{"formula": "the reaction Ir(C2H4)2(acac)* → Ir(CH3C(O)CC(CH3)O)(C2H4)2* + H* on Ir(111) precovered with 6.2 CH3 per nm²", "case": "1.61 nm² cell, acac: acetylacetonate", "xc": "r2SCAN+rVV10//rev-vdW-DF2", "remark": "the same calculation in rev-vdW-DF2 missed its lab check on clean surfaces' barriers; it binds differently on the clean surface", "energy of the transition state less that on the clean surface, both relative to the gas [eV]": 2.37}
{"formula": "reaction SiH3CH3* → CH3* + SiH3* on Si-terminated TaSi2(10-12) precovered with 7.9 CH3 per nm²", "case": "supercell area of 1.53 nm²", "xc": "rev-vdW-DF2", "remark": "this method missed its lab check on clean surfaces' barriers; the layer has a lower arrangement that the search missed; the barrier may be too high, as the path starts above the reactants' lowest state; the surface itself rearranges; counts from the reactant's rearranged layer; the top may be too high, as its layer is in a higher form than the reactant's; the clean surface's value is doubtful; further bonds break past the saddle", "energy of the transition state less that on the clean surface, both relative to the gas [eV]": 1.69}